Calculated properties

Pt8Ge3Si5 (space group Pm, No. 6), (001) plane strained biaxially by +1% / PBEsol / computed E_gap: 0.00 eV
Sn2SiGeO8 (space group Pmmm) / PBEsol / computed E_gap: 1.04 eV
CaZnAsF (space group P-6m2), at 6 GPa / r2SCAN / computed E_gap: 1.06 eV
Hf3C2 (hafnium carbide) (space group P63/mmc, No. 194) / PBEsol / computed E_gap: 0.00 eV
antiperovskite Ca3NBi (space group Pm-3m) / GW (G0W0@PBE) / computed E_gap: 0.83 eV
SrSe2 (strontium selenide) (space group I4/mcm, No. 140), using the SrS2 cell parameters / PBEsol / computed E_gap: 0.29 eV
La3YO6 (lanthanum yttrium oxide) (space group R-3, No. 148), (0001) plane strained biaxially by -1% / PBE / computed E_gap: 3.84 eV
Sn4O5 (space group I4/m) / r2SCAN+rVV10 / computed E_gap: 0.00 eV
Al2InPAs2 (space group Imm2, No. 44) / PBE / computed E_gap: 1.28 eV
zinc-blende AlP (space group F-43m) / PBE0@PBE / computed E_gap: 2.98 eV [experiment: band gap = 2.52 eV (zincblende, 300 K, indirect)]
Mg3Zn4S3Se4 (space group Imm2) / vdW-DF-cx / computed E_gap: 1.93 eV
Ga3AlP4 (gallium aluminum phosphide) (space group P3m1, No. 156) / HSE06@PBE / computed E_gap: 2.14 eV